We ran RPBE on r2SCAN geometries on manganese diffusing by the vacancy mechanism in cubic wolfram (W) (Pm-3n, no. 223) (substituting for W, as a complex with a vacant W site) (remark: not checked against measurements) and found that its 3D migration barrier is 2.73 eV, its energy of the highest solute–vacancy exchange transition state above the lowest-energy solute–vacancy pair is 2.27 eV and its solute–vacancy binding energy (positive = attractive) is 0.02 eV.
When interstitial iron diffusion in hexagonal hafnium diboride (HfB2) (P6/mmm, no. 191) is calculated with optB86b-vdW on r2SCAN geometries (remark: not checked against measurements; a moment differs between the k-meshes; a structure wasn't relaxed in its final electronic state), the migration barrier within the (001) plane is 1.46 eV, the 3D migration barrier is 2.04 eV, the E_int − E_min, with E_int for the true interstitial and E_min for the lowest-energy form, on a host site is 1.07 eV and the activation energy for migration as a true interstitial, with no stop on a host atom's site is 0.40 eV.
We ran optB86b-vdW on r2SCAN geometries on interstitial molybdenum diffusion in hexagonal tantalum(III) nitride (TaN) (P-62m, no. 189) (remark: not checked against measurements; a lower path may be missing) and found that its migration barrier within the (001) plane is 1.92 eV and its upper bound on the 3D migration barrier is 2.19 eV.
We ran DFT (r2SCAN) on indium diffusing by the vacancy mechanism in tetragonal TiTaN2 (I4_1/amd, no. 141) (ordered compound, not a random alloy, X_N–V_N pair (X = migrating atom)) (remark: not checked against measurements; activation energies built on it missed their lab check) and found that its Em along [010] is 2.29 eV, its upper bound on the 3D migration barrier is 2.37 eV and its energy of the highest solute–vacancy exchange transition state above the lowest-energy solute–vacancy pair is 0.87 eV.
When diffusion of the interstitial H along the coincidence interface of tetragonal MoSi2(110) with Ta-terminated WC-type TaN(0001) (matched at 4:9 surface cells, rotated by 0.1°, TaN strained by 2.8% and 2.5%) is calculated with DFT (PBEsol) (remark: the same calculation in r2SCAN missed its lab check; an idealized interface), the Em along [-111] is 0.63 eV, the in-plane diffusion barrier normal to [-111] is 0.63 eV, the minimum migration barrier over directions, relative to the bulk value is 0.21 eV and the migration barrier in the easiest direction minus the bulk's, plus the segregation energy is -0.79 eV.
We ran RPBE on r2SCAN geometries on interstitial beryllium diffusion in hexagonal titanium diboride (TiB2) (P6/mmm, no. 191) (remark: not checked against measurements) and found that its migration barrier within the (001) plane is 0.51 eV, its 3D migration barrier is 1.26 eV, its E_int − E_min, with E_int for the true interstitial and E_min for the lowest-energy form, on a host site is 0.23 eV and its activation energy for migration as a true interstitial, with no stop on a host atom's site is 0.29 eV.
We ran optB86b-vdW on r2SCAN geometries on interstitial palladium diffusion in orthorhombic molybdenum hemicarbide (Mo2C) (Pbcn, no. 60) (setting with a shortest and b longest) (remark: not checked against measurements) and found that its Em along [001] is 0.83 eV, its 3D migration barrier is 1.87 eV and its highest saddle-point energy along the Pd diffusion path relative to bulk Pd is 6.01 eV.
When diffusion of silicon-site antimony via silicon vacancies in zinc blende carborundum (path: the lowest for long-range travel, charge +1) is calculated with DFT (r2SCAN) (remark: not checked against measurements), the activation barrier for hopping is 5.88 eV, the pressure derivative of the migration barrier, dE_m/dP is 11.4 Å3, the biaxial strain sensitivity of the activation energy for migration, (001) plane, tension positive, signed minimum over orientations is -349 meV/%, the biaxial strain sensitivity of the activation energy for migration, (001) plane, tension positive, signed maximum over orientations is 32 meV/%, the smallest signed change in migration barrier per unit tensile strain over all orientations, uniaxial stress along [110] is -192 meV/% and the max. dE_m/dε over orientations (uniaxial stress ∥ [110], tensile ε > 0) is 48 meV/%.
We ran r2SCAN+rVV10 on diffusion of the interstitial H in bulk NiAl (remark: the same calculation in r2SCAN missed its lab check) and found that its barrier to migration is 0.56 eV.
We ran optB86b-vdW on r2SCAN geometries on interstitial osmium diffusion in hexagonal molybdenum monocarbide (MoC) (P-6m2, no. 187) (remark: not checked against measurements) and found that its migration barrier within the (001) plane is 1.62 eV, its upper bound on the 3D migration barrier is 3.55 eV, its highest saddle-point energy along the Os diffusion path relative to bulk Os is 11.16 eV, its E_int − E_min, with E_int for the true interstitial and E_min for the lowest-energy form, on a host site is 0.18 eV and its activation energy for migration as a true interstitial, with no stop on a host atom's site is 1.79 eV.
When diffusion of the pair of substitutional B and a vacancy on Si sites in bulk MnP-type NiSi is calculated with DFT (PBEsol) (remark: not checked against measurements), the barrier to migration is 0.92 eV.
When interstitial magnesium diffusion in hexagonal Ta2AlC (P6_3/mmc, no. 194) is calculated with DFT (r2SCAN) (remark: not checked against measurements), the migration barrier within the (001) plane is 0.50 eV, the upper bound on the 3D migration barrier is 8.68 eV and the highest saddle-point energy along the Mg diffusion path relative to bulk Mg is 3.49 eV.
When Sc migration by the vacancy mechanism in Ni2Al3 (P-3m1) (on Al's site, paired with a vacancy of Al) is calculated with PBEsol on r2SCAN geometries (remark: not checked against measurements; an upper bound; activation energies built on it missed their lab check), the migration barrier within the (001) plane is 1.37 eV, the upper bound on the 3D migration barrier is 1.75 eV and the energy of the highest solute–vacancy exchange transition state above the lowest-energy solute–vacancy pair is 0.29 eV.
When diffusion of the pair of substitutional Sb and a vacancy on Si sites in bulk C11b MoSi2 is calculated with RPBE (remark: not checked against measurements), the barrier to migration is 0.89 eV.
When vanadium diffusing by the vacancy mechanism in tetragonal titanium trialuminide (TiAl3) (I4/mmm, no. 139) (V substituting for Al together with an Al vacancy as the initial state, whose lowest-energy solute-vacancy complex places V on an Ti site) is calculated with DFT (r2SCAN) (remark: not checked against measurements; a lower, disordered structure isn't counted; an upper bound; activation energies built on it missed their lab check), the migration barrier within the (001) plane is 1.39 eV, the upper bound on the 3D migration barrier is 1.70 eV and the energy of the highest solute–vacancy exchange transition state above the lowest-energy solute–vacancy pair is 0.99 eV.
We ran optB86b-vdW on r2SCAN geometries on palladium diffusing by the vacancy mechanism in cubic IrAl (Pm-3m, no. 221) (substituting for Ir, as a complex with a vacant Ir site) (remark: not checked against measurements; an upper bound; activation energies built on it missed their lab check) and found that its 3D migration barrier is 4.40 eV and its energy of the highest solute–vacancy exchange transition state above the lowest-energy solute–vacancy pair is 2.75 eV.
We ran DFT (r2SCAN) on interstitial argon diffusion in alpha-quartz germanium(IV) oxide (path: the lowest for long-range travel along one line, charge 0) (remark: not checked against measurements) and found that its activation barrier for hopping is 0.21 eV, its pressure derivative of the migration barrier, dE_m/dP is 2.2 Å3, its ∂Em/∂ε_biax in the (001) plane, tensile strain positive is -14 meV/%, its smallest signed change in migration barrier per unit tensile strain over all orientations, uniaxial stress along [100] is -79 meV/% and its max. dE_m/dε over orientations (uniaxial stress ∥ [100], tensile ε > 0) is 32 meV/%.
When Ga migration by the interstitial mechanism in Nb2N (P-31m) is calculated with RPBE on r2SCAN geometries (remark: not checked against measurements), the migration barrier within the (001) plane is 1.66 eV, the 3D migration barrier is 2.88 eV, the highest saddle-point energy along the Ga diffusion path relative to bulk Ga is 6.12 eV, the E_int − E_min, with E_int for the true interstitial and E_min for the lowest-energy form, on a host site is 0.41 eV and the activation energy for migration as a true interstitial, with no stop on a host atom's site is 1.25 eV.
When gold diffusing by the vacancy mechanism in cubic nickel disilicide (NiSi2) (Fm-3m, no. 225) (substituting for Si, as a complex with a vacant Si site) is calculated with RPBE on r2SCAN geometries (remark: not checked against measurements; activation energies built on it missed their lab check), the 3D migration barrier is 1.10 eV and the energy of the highest solute–vacancy exchange transition state above the lowest-energy solute–vacancy pair is 1.07 eV.
When V migration by the vacancy mechanism in Ti2N (P42/mnm) (on Ti's site, paired with a vacancy of Ti) is calculated with PBEsol on r2SCAN geometries (remark: not checked against measurements; activation energies built on it missed their lab check), the 3D migration barrier is 2.90 eV and the energy of the highest solute–vacancy exchange transition state above the lowest-energy solute–vacancy pair is 2.90 eV.
We ran PBEsol on r2SCAN geometries on Ti migration by the vacancy mechanism in NbB2 (P6/mmm) (on Nb's site, paired with a vacancy of Nb) (remark: not checked against measurements; activation energies built on it missed their lab check) and found that its migration barrier within the (001) plane is 6.37 eV, its upper bound on the 3D migration barrier is 8.78 eV and its energy of the highest solute–vacancy exchange transition state above the lowest-energy solute–vacancy pair is 5.34 eV.
When Re migration by the interstitial mechanism in MoN (Pnma) (axes b < c < a) is calculated with RPBE on r2SCAN geometries (remark: not checked against measurements; the perfect host can distort, which makes this less sure), the Em along [010] is 3.39 eV, the upper bound on the 3D migration barrier is 3.39 eV and the highest saddle-point energy along the Re diffusion path relative to bulk Re is 11.00 eV.
We ran DFT (r2SCAN) on diffusion of carbon-site antimony via carbon vacancies in diamond (carbon) (path: the lowest for long-range travel, charge -1) (remark: depends on the cell's size) and found that its activation barrier for hopping is 10.07 eV.
When Bi migration by the vacancy mechanism in HfN (Fm-3m) (on Hf's site, paired with a vacancy of Hf) is calculated with RPBE on r2SCAN geometries (remark: not checked against measurements; activation energies built on it missed their lab check), the 3D migration barrier is 4.17 eV and the energy of the highest solute–vacancy exchange transition state above the lowest-energy solute–vacancy pair is 1.73 eV.
When rhenium diffusing by the vacancy mechanism in cubic OsAl (Pm-3m, no. 221) (substituting for Al, as a complex with a vacant Al site) is calculated with PBEsol on r2SCAN geometries (remark: not checked against measurements; activation energies built on it missed their lab check), the 3D migration barrier is 5.40 eV and the energy of the highest solute–vacancy exchange transition state above the lowest-energy solute–vacancy pair is 5.40 eV.
When tungsten diffusing by the vacancy mechanism in hexagonal tantalum diboride (TaB2) (P6/mmm, no. 191) (substituting for Ta, as a complex with a vacant Ta site) is calculated with optB86b-vdW on r2SCAN geometries (remark: not checked against measurements; activation energies built on it missed their lab check), the migration barrier within the (001) plane is 5.61 eV, the upper bound on the 3D migration barrier is 8.11 eV and the energy of the highest solute–vacancy exchange transition state above the lowest-energy solute–vacancy pair is 5.14 eV.
We ran PBEsol on r2SCAN geometries on gold diffusing by the vacancy mechanism in cubic hafnium(IV) carbide (HfC) (Fm-3m, no. 225) (substituting for Hf, as a complex with a vacant Hf site) (remark: not checked against measurements; an upper bound; a lower path may be missing; activation energies built on it missed their lab check) and found that its 3D migration barrier is 5.14 eV and its energy of the highest solute–vacancy exchange transition state above the lowest-energy solute–vacancy pair is 4.91 eV.
We ran RPBE on r2SCAN geometries on magnesium diffusing by the vacancy mechanism in cubic RuTi (Pm-3m, no. 221) (substituting for Ti, as a complex with a vacant Ti site) (remark: not checked against measurements; an upper bound; activation energies built on it missed their lab check) and found that its 3D migration barrier is 2.42 eV and its energy of the highest solute–vacancy exchange transition state above the lowest-energy solute–vacancy pair is 1.95 eV.
We ran PBEsol on r2SCAN geometries on rhenium diffusing by the vacancy mechanism in tetragonal copper dialuminide (CuAl2) (I4/mcm, no. 140) (substituting for Al, as a complex with a vacant Al site) (remark: not checked against measurements; activation energies built on it missed their lab check) and found that its migration barrier within the (110) plane is 1.24 eV, its upper bound on the 3D migration barrier is 1.42 eV and its energy of the highest solute–vacancy exchange transition state above the lowest-energy solute–vacancy pair is 1.24 eV.
We ran DFT (r2SCAN) on diffusion of the pair of substitutional Sb and a vacancy on Si sites along the (211) twin boundary in C11b WSi2 (remark: not checked against measurements) and found that its Em along [1-20] is 2.24 eV, its Em along [21-5] is 2.24 eV and its minimum migration barrier over directions, relative to the bulk value is 1.18 eV.
We ran DFT (r2SCAN) on interstitial gold diffusion in tetragonal Ta4N3 (I4/mmm, no. 139) (NaCl-derived structure with ordered structural vacancies) (remark: not checked against measurements; the ideal crystal is unstable in this method; a lower path may be missing) and found that its migration barrier within the (001) plane is 4.09 eV, its upper bound on the 3D migration barrier is 4.45 eV and its highest saddle-point energy along the Au diffusion path relative to bulk Au is 10.30 eV.
We ran RPBE on r2SCAN geometries on interstitial rhodium diffusion in trigonal divanadium nitride (V2N) (P-31m, no. 162) (remark: not checked against measurements) and found that its migration barrier within the (001) plane is 2.11 eV, its 3D migration barrier is 2.87 eV and its highest saddle-point energy along the Rh diffusion path relative to bulk Rh is 6.28 eV.